CdAs<sub>2</sub> (I4<sub>1</sub>22, #98), W replacing Cd, substituted fraction x = 1/8 by HSE12s → calculated widest band gap in the vicinity of the Fermi level 0.208 eV, calculated HOMO-LUMO gap 0.208 eV, M<sub>tot</sub> per cell 2 Bohr magnetons, max. atomic spin moment m<sub>s</sub> 1.348 Bohr magnetons; vs expt.: undoped CdAs2 (I4122): band gap = 1.0 eV (approximate value, crystalline)
GaAl4As2Sb3 (I-4m2) by DFT (r2SCAN) → calculated widest band gap in the vicinity of the Fermi level 1.235 eV, calculated HOMO-LUMO gap 1.235 eV
double perovskite La<sub>2</sub>MgGeO<sub>6</sub>, Nb replacing La, substituted fraction x = 1/8 by hybrid DFT (HSE06) → calculated widest band gap in the vicinity of the Fermi level 3.157 eV, calculated HOMO-LUMO gap 1.804 eV, M<sub>tot</sub> per cell 2 Bohr magnetons, max. atomic spin moment m<sub>s</sub> 1.492 Bohr magnetons
MoMgF<sub>6</sub> (C2/m, #12), O replacing F (site 1 of 2), substituted fraction x = 1/24 by PBE0 (remark: doubtful) → calculated widest band gap in the vicinity of the Fermi level 3.091 eV
InSc<sub>2</sub>Y<sub>3</sub>N<sub>6</sub> (P-3m1, #164), neutral Sc-on-Y antisite defect (site 1 of 2), calculated in a cell of 36 atoms by hybrid DFT (HSE06) → calculated widest band gap in the vicinity of the Fermi level 1.421 eV, calculated HOMO-LUMO gap 1.421 eV
CaH<sub>2</sub>PbO<sub>2</sub>Br<sub>2</sub> (Cm, #8), Cl replacing Br (site 2 of 2), substituted fraction x = 1/8 by DD-PBE0 → calculated widest band gap in the vicinity of the Fermi level 4.969 eV, calculated HOMO-LUMO gap 4.969 eV
stannite-type ZnCu<sub>2</sub>SiTe<sub>4</sub>, Ag replacing Cu, substituted fraction x = 1/8 by DFT (r2SCAN) → calculated widest band gap in the vicinity of the Fermi level 0.500 eV, calculated HOMO-LUMO gap 0.500 eV; vs expt.: undoped ZnCu2SiTe4 (stannite, I-42m): band gap = 1.47 eV (300 K, direct)
LiNbO3-type SnZnO<sub>3</sub> (R3c, #161), Na replacing Sn, substituted fraction x = 1/8 by DD-RSH-CAM → calculated widest band gap in the vicinity of the Fermi level 1.600 eV, calculated HOMO-LUMO gap 1.481 eV, M<sub>tot</sub> per cell 3 Bohr magnetons, max. atomic spin moment m<sub>s</sub> 0.627 Bohr magnetons; vs expt.: undoped SnZnO3 (R3c): band gap = 3.4 eV
Al<sub>4</sub>InYN<sub>6</sub> (Cm, #8), Sc replacing Al (site 1 of 2), substituted fraction x = 1/12 by DFT (r2SCAN) → calculated widest band gap in the vicinity of the Fermi level 2.716 eV, calculated HOMO-LUMO gap 2.716 eV
Zn<sub>2</sub>Cd<sub>2</sub>S<sub>3</sub>Se (Amm2, #38) by GW (G0W0@r²SCAN) → calculated widest band gap in the vicinity of the Fermi level 1.940 eV, calculated HOMO-LUMO gap 1.940 eV
Pb<sub>2</sub>NaCsBr<sub>6</sub> (R3, #146), neutral Li in an interstitial position, calculated in a cell of 30 atoms by hybrid DFT (HSE06) → calculated widest band gap in the vicinity of the Fermi level 1.994 eV, calculated HOMO-LUMO gap 1.495 eV, M<sub>tot</sub> per cell 1 Bohr magnetons, max. atomic spin moment m<sub>s</sub> 0.322 Bohr magnetons
CaYSe2F (P4/nmm), neutral Se vacancy (next to 1 Y), 30-atom cell by hybrid DFT (HSE06) → calculated widest band gap in the vicinity of the Fermi level 0.520 eV, calculated HOMO-LUMO gap 0.000 eV
AlKSiO<sub>4</sub> (I-4, #82), neutral Si interstitial, calculated in a cell of 28 atoms by DFT (r2SCAN) → calculated widest band gap in the vicinity of the Fermi level 2.722 eV, calculated HOMO-LUMO gap 1.700 eV
Pb<sub>4</sub>S<sub>3</sub>Se (R-3m, #166) by v2-sregTM → calculated widest band gap in the vicinity of the Fermi level 0.533 eV, calculated HOMO-LUMO gap 0.533 eV
TiLiP<sub>2</sub>O<sub>7</sub> (P2<sub>1</sub>, #4) by B3LYP (remark: doubtful) → calculated widest band gap in the vicinity of the Fermi level 3.280 eV
Cd4HgS4Se (P1) by GW (G0W0@r²SCAN) → calculated widest band gap in the vicinity of the Fermi level 1.258 eV, calculated HOMO-LUMO gap 1.258 eV